First-principles data

r2SCAN+rVV10 on r2SCAN geometries gives Mo_i in amorphous CaMgSi2O6 (charge state q = 0, lowest-energy site per supercell, averaged over supercells) (remark: not checked against measurements; a learned potential made the glass) a formation energy in the Mo-rich limit (bulk Mo reference) of 3.46 eV and a formation energy with μ_Mo set to the energy of an isolated Mo atom of -2.52 eV.
ωB97X-D3(BJ) predicts that the transition state of the gas-phase silylation Ni(dmap)2 + SiH2Cl2 → Ni(SiHCl2)(dmap) + Hdmap (triplet path, step 2 of 2; Hdmap: 1-dimethylamino-2-propanol, dmap: 1-dimethylamino-2-propoxide) has a hydrogen–oxygen distance for the bond that the reaction forms of 1.01 Å and a hydrogen-oxygen bond order from Mayer analysis for the bond that the reaction forms of 0.77.
HSE06 ΔSCF on r2SCAN+rVV10 geometries gives a Zr atom (in C12H33N4Zr; bonded to 4 N, and to O of the surface) of reacted Zr(NEtMe)4 (turned into C12H33N4Zr (with H from the slab, on O)) on OH- and NH-covered beta-phase Si3N4(0001) (6.0 and 6.0 per nm², respectively) (areal coverage of 0.67 per square nanometer) (remark: not checked against measurements; the surface is metastable, as it has a lower form; other products may be lower; less sure for a transition metal in a compound) a core-level Zr 3d5/2 binding-energy shift (relative to Zr bonded to 4 N in gaseous Zr(NEtMe)4) of 0.54 eV.
HSE06 predicts that a (V_N + 2F) defect near the interface of Si3N4 on the polar surfaces of GaN (1.4 Å into amorphous Si3N4 from interface 2 (N face, (000-1), of GaN)) (remark: one site in one model; a metastable level; this method missed its lab check) has a +1/0 CTL relative to the GaN VBM of 3.13 eV and a 0/-1 CTL relative to the GaN VBM of 1.41 eV.
transition-state theory on RPBE with PBEsol's prefactor gives a lone Nb ad-atom on Rh(110) (remark: the same calculation in r2SCAN+rVV10 missed its lab check on barriers; the adatom is metastable, as it's lower once it enters or rearranges the surface; the prefactor is assumed, and may be tenfold off) a k_ex per path, adatom ↔ surface atom (T = 25 °C) of 3.6e+07 s⁻¹, a k_ex per path, adatom ↔ surface atom (T = 100 °C) of 3.1e+08 s⁻¹, a k_ex per path, adatom ↔ surface atom (T = 250 °C) of 3.7e+09 s⁻¹ and a k_ex per path, adatom ↔ surface atom (T = 400 °C) of 1.4e+10 s⁻¹.
r2SCAN+rVV10 gives the band of the bend of OH bonded to two Al and Hf (the lower in wavenumber of 2 such; 2 modes per cell) at the reacting site before the step O-H* + O-Hf(OH)3* → (O)2Hf(OH)2* + H2O (earlier: HfCl4 binds at O-H and loses Cl as HCl, then H2O replaces the grafted group's Cl with OH, releasing HCl (three times)) on hydroxylated α-Al2O3(0001) with a bridging OH density of 15.3 nm⁻² (cell covering 1.4 square nanometres) (remark: not checked against measurements; less sure, as it couples to atoms that were held) an infrared intensity I_⊥ (per cell, field perpendicular to the surface plane) of 12 km/mol.
RPBE//rev-vdW-DF2 gives AlCl3 adsorbed on the Br-precovered (7.7 nm⁻²), Al/Sc-terminated Al3Sc(111) surface (1.16 nm² of surface per periodic cell) (remark: the same calculation in rev-vdW-DF2 missed its lab check on clean surfaces; it binds differently on the clean surface) a change in E_ads with respect to the pristine surface (positive = less strongly bound) of 0.98 eV.
r2SCAN+rVV10 gives the reaction In(CH3)3(g) → In(CH3)2* + CH3* (dissociative adsorption; In(CH3)2 goes to the P atom and CH3 to the In atom) at two top atoms that face each other across a trough (bare In and bare P) on clean InP(110) surface (calculated in a cell of 1.47 square nanometers) (remark: the saddle covers only a later part of the step; the saddle may be that of another motion) a Δμ_z per cell at the TS relative to the surface before reaction (z along the outward normal) of 0.40 e Å.
r2SCAN+rVV10 gives a Si atom (in C6H16NSi; bonded to 2 H and N, and to O and Cu of the surface) of reacted SiH3(NiPr2) (split into C6H16NSi (on Cu and O) and H (on Cu)) on pristine Cu2O(111) (areal coverage of 0.81 per square nanometer) (remark: another termination may be more stable; the surface is metastable, as it has a lower form; includes a rearrangement of the slab; other products may be lower) a smallest bond length d(Si–H) of 1.48 Å, a largest bonded Si–H distance of 1.52 Å, a bond length d(Si-N) of 1.80 Å, a length of the Si-O bond to the substrate of 1.62 Å, a length of the Si-Cu bond to the substrate of 2.80 Å and a height relative to the topmost heavy atom of the surface before adsorption of 1.4 Å.
PBEsol on r2SCAN geometries predicts that Nb solute in dititanium nitride (P4_2/mnm) (chemical potentials bounded by the elemental phases or spontaneous vacancy formation, competing compounds not considered) (remark: the same calculation in r2SCAN missed its lab check) has an equilibrium E_a for Ti-vacancy-assisted diffusion from the ground-state site, Ti-rich of 6.76 eV and a N-rich equilibrium activation enthalpy of diffusion via V_Ti, with its most stable site as the zero of energy of 4.55 eV.
r2SCAN gives V_O+F near the SiO2-on-Si(001) interface (model 3) (1.8 Å into the a-SiO2 from interface 1) (remark: one site in one model; its depth differs with its charge; the same calculation in HSE06 missed its lab check) a +1/0 trap level above the silicon valence band edge of 0.47 eV.
r2SCAN predicts that Mg on Hf's site next to interstitial Li in monoclinic HfO2 (P21/c) (charge -1) has an O Bader charge (one atom, 3.0 Å from the defect center) of -1.34 e, an O Bader charge (one atom, 3.1 Å from the defect center) of -1.39 e, a Hf Bader charge (one atom, 3.1 Å from the defect center) of 2.63 e, a Hf Bader charge (one atom, 3.3 Å from the defect center) of 2.63 e, a Hf Bader charge (one atom, 3.5 Å from the defect center) of 2.63 e and an O Bader charge (one atom, 3.8 Å from the defect center) of -1.36 e.
LAK on r2SCAN geometries predicts that an H atom (neighbours In at 1.90 Å (which has 5 O); nearest O at 2.28 and 2.56 Å; H at 1.264 Å) at two interstitial H from a split H2 (charge 0; as one H on metal and a hydroxyl; the metals nearest to either H are In at 1.9 Å, Zn at 2.4 Å, Zn at 2.4 Å, Zn at 2.5 Å and Zn at 2.5 Å) in a-InGaZnO (In:Ga:Zn = 2:1:2) (remark: such values missed their lab check, which had only other elements; a learned potential made the glass) has a ²H NMR quadrupolar coupling parameter C_Q of 0.037 MHz and an asymmetry η_Q of the quadrupole coupling tensor of 0.73.
r2SCAN gives a Zn atom (bonded to 4 O at 1.88 to 2.13 Å) in a-GaZnO (Ga:Zn = 1:1) (undefected host, quenched structure no. 5) (remark: such values missed their lab check; a learned potential made the glass) a ⁶⁷Zn quadrupole coupling constant (C_Q) of 30.8 MHz and an asymmetry η_Q of the quadrupole coupling tensor of 0.72.
PBE0-D3(BJ)//ωB97X-D3(BJ) gives the gas-phase dissociative electron attachment e⁻ + MgCp(NEt2) → Mg(NEt2)⁻ + Cp (remark: not checked against measurements) a thermodynamic threshold energy at 0 K of 2.50 eV.
r2SCAN molecular dynamics predicts that the recoil ejection of H from the surface of NH2,H-passivated AlN(10-10) (1 NH2 per outermost Al, 1 H per outermost N) (0.93 nm² slab at 0 K, outermost H with 1 bond to substrate N, launched at 5.518 eV along the outward normal, single run) has a strongest attractive force pulling the hydrogen atom back towards the surface of 5.17 eV/Å, a displacement of H along the outward surface normal at the maximum restoring force of 0.53 Å, an exit angle relative to the surface normal as the hydrogen breaks free of 41 degrees, an E_∥ of H as it clears the surface of 0.17 eV, a substrate kinetic energy as the hydrogen atom escapes from the surface of 0.15 eV and a largest substrate-atom displacement u_max at the instant the emitted H gets clear of 0.35 Å.
r2SCAN predicts that an O atom (bonded to 3 Ga at 1.87 to 2.07 Å) in non-crystalline Ga2O3 (undefected host, quenched structure no. 7) (remark: such values missed their lab check; a learned potential made the glass; the sign means little, as η is near 1) has an electric quadrupole coupling constant C_Q of the O-17 nucleus of -4.71 MHz and an asymmetry η_Q of the quadrupole coupling tensor of 0.92.
HSE06-D3(BJ)//r2SCAN+rVV10 predicts that the etch step (*O)2SiF2 + HF(g) + NH3(g) → (*O)SiF3 + *OH + NH3(g) (HF breaking the Si-O back bond, with NH3 as the proton's relay; once the site has reacted with 1 HF) on α-cristobalite SiO2(101) surface with a coverage of 4.9 F/nm² (computational cell spanning 1.63 nm² in the surface plane) (remark: r2SCAN+rVV10 missed its lab check on barriers; a barrierless path may exist; a higher saddle may lie on the way; the saddle covers only a later part of the step) has an energy barrier measured from the path's initial state of 0.14 eV, a ΔE‡ measured from the separated reactants of -0.93 eV and an overall activation energy (maximum energy rise from any state to any later state, desorption included) of 0.86 eV.
harmonic transition-state theory on r2SCAN+rVV10//rev-vdW-DF2 gives the reaction Al(CH3CH(CH2)CH3)2(dmap)* → Al(CH3CH(CH2)CH3)(dmap)* + CH3CH(CH2)CH3* on Al/Cu-terminated θ-CuAl2(101) (dmap: 1-dimethylamino-2-propoxide) (remark: the same calculation in rev-vdW-DF2 missed its lab check on barriers) a 200 °C forward rate constant, log10(k/s⁻¹) of 3.7, a 300 °C forward rate constant, log10(k/s⁻¹) of 5.2, a 400 °C forward rate constant, log10(k/s⁻¹) of 6.3, a log10 of the reverse rate constant in s⁻¹ at 300 °C, per site at unit coverages of -1.2 and a log10 of the probability of reaction per surface impingement from the gas at 300 °C of 0.0.
HSE06 on r2SCAN geometries gives a Ga atom (with a share of the trapped electrons; neighbours O at 1.88, 1.94, 2.11 and 2.24 Å; nearest metal Ga at 2.46 Å; 1.87 Å from the defect) at an O vacancy (charge 0; the missing O was bonded to 3 Ga; nearest metals Ga at 1.5 Å, Ga at 1.9 Å, Ga at 2.2 Å, Ga at 3.1 Å and Zn at 3.4 Å) in a-GaZnO (Ga:Zn = 2:1) (remark: such values missed their lab check; a learned potential made the glass; includes a lasting rearrangement of the glass) a ⁷¹Ga quadrupolar coupling constant C_Q of 24.0 MHz and an asymmetry η_Q of the quadrupole coupling tensor of 0.66.
r2SCAN gives aluminum arsenide (F-43m) (relaxed [100] tensile loading at a fixed hydrostatic pressure of 8 GPa, with the pressurized crystal as the stress and strain reference) a lateral strain in the [010] direction at 15% elongation of -4.6 %, a lateral strain in the [010] direction at 17.5% elongation of -5.1 % and a lateral strain in the [010] direction at 20% elongation of -5.6 %.
G0W0@ωB97X-D3(BJ)//ωB97X-D3(BJ) gives gaseous Ni(CO)3 (name: tricarbonylnickel) (remark: not checked against measurements) a vertical ionization energy from occupied level 7 (counted from the HOMO, degenerate levels as one) of 19.2 eV, a vertical ionization energy from occupied level 8 (counted from the HOMO, degenerate levels as one) of 19.4 eV and a vertical ionization energy from occupied level 9 (counted from the HOMO, degenerate levels as one) of 35.2 eV.
rev-vdW-DF2 predicts that the reaction Mo((CH3)3CN)2Cl2* + O* → Mo(CH3C(CH2)(CH3)N)((CH3)3CN)Cl2* + OH* on Mo(110) precovered with 9.1 O per nm² (1.75 nm² of surface per periodic cell) has a C–H distance in the transition state, breaking bond of 1.48 Å, a H···O distance in the TS geometry (bond making) of 1.18 Å, a ν_imag of the transition state (magnitude, slab frozen) of 1186 cm^-1, a q_Bader(ads) at the TS of -2.25 e and a ZPE(TS) − ZPE(reactant state) of -0.13 eV.
harmonic transition-state theory on rev-vdW-DF2 predicts that the elementary step N2H4* + Br* → NH2NH* + HBr* on β-Mo2N(001) with mixed Mo/N termination (remark: this method missed its lab check on barriers; no saddle, and the path may rise further) has a log10 of the reverse rate constant in s⁻¹ at 300 °C, per site at unit coverages of 11.4.